{"compound": "Ru thermal ALD on Ru(0001) with Ru(PF3)5 as the precursor and HCHO as the co-reactant", "system": "doses: 10 Pa for 2 s then 100 Pa for 10 s, with 5 s purges", "method": "a mean-field microkinetic model on r2SCAN+rVV10//rev-vdW-DF2 (worse than guessing on published processes)", "remark": "this model missed its lab check; no growth of Ru, with solid C favoured; that may be false, as this functional puts deposition too far uphill; not yet steady", "net Ru growth per cycle (200 °C) [atoms/nm²]": 0.00}